We ran transition-state theory on ωB97M-V//r2SCAN+rVV10 on Hf(NO3)4 adsorbed on a full inhibitor layer of (dimethylamino)trimethylsilane (bound by SiMe3(NMe2) + H* → SiC3H9* + C2H7N; 2.5 per nm²), less one molecule per cell, on a-HfO2 slab with 6.7 surface OH per nm² (1.19 nm² periodic slab model) (remark: not checked against measurements; one patch of a glass that a learned potential made; with estimated vibrations) and found that its kB T² d ln k_des/dT for molecular desorption at 250 °C is 2.36 eV, its log10 of the first-order rate constant for molecular desorption in s⁻¹ at 150 °C is -6.6, its log10 of the first-order rate constant for molecular desorption in s⁻¹ at 250 °C is -1.2 and its log10 of the first-order rate constant for molecular desorption in s⁻¹ at 350 °C is 2.4.

When tricarbonyl(trimethylenemethane)ruthenium adsorbed on a full inhibitor layer of aniline (bound by aniline → C6H6N* + ½ H2; 3.5 per nm²), less one molecule per cell, on O-precovered W(110) (θ = 0.5 ML, threefold hollows, 2×1 structure) (1.70 nm² periodic slab model) is calculated with transition-state theory on optB88-vdW//r2SCAN+rVV10 (remark: not checked against measurements; with estimated vibrations), the kB T² d ln k_des/dT for molecular desorption at 250 °C is 1.02 eV, the log10 of the first-order rate constant for molecular desorption in s⁻¹ at 150 °C is 5.4, the log10 of the first-order rate constant for molecular desorption in s⁻¹ at 250 °C is 7.8 and the log10 of the first-order rate constant for molecular desorption in s⁻¹ at 350 °C is 9.3.

We ran transition-state theory on r2SCAN+rVV10 on MoCl5 adsorbed on a full inhibitor layer of phenol (bound by phenol + OH* → C6H5O* + H2O; 4.1 per nm²) on a-SiO2 slab with 4.1 surface OH per nm² (1.45 nm² periodic slab model) (remark: not checked against measurements; one patch of a glass that a learned potential made; the slab has a lower form; with estimated vibrations) and found that its kB T² d ln k_des/dT for molecular desorption at 400 °C is 0.55 eV, its log10 of the pre-exponential factor for molecular desorption in s⁻¹ at 400 °C is 16.5, its log10 of the first-order rate constant for molecular desorption in s⁻¹ at 250 °C is 11.2, its log10 of the first-order rate constant for molecular desorption in s⁻¹ at 400 °C is 12.4 and its log10 of the first-order rate constant for molecular desorption in s⁻¹ at 550 °C is 13.2.

We ran transition-state theory on rev-vdW-DF2//r2SCAN+rVV10 on (1,3-cyclohexadiene)(p-cymene)ruthenium adsorbed on a full inhibitor layer of aniline (bound by aniline → C6H6N* + ½ H2; 4.5 per nm²), less one molecule per cell, on clean TiN(100) surface (1.78 nm² periodic slab model) (remark: not checked against measurements; its electronic state is in doubt; with estimated vibrations) and found that its kB T² d ln k_des/dT for molecular desorption at 250 °C is 0.71 eV, its log10 of the first-order rate constant for molecular desorption in s⁻¹ at 150 °C is 10.5 and its log10 of the first-order rate constant for molecular desorption in s⁻¹ at 250 °C is 12.1.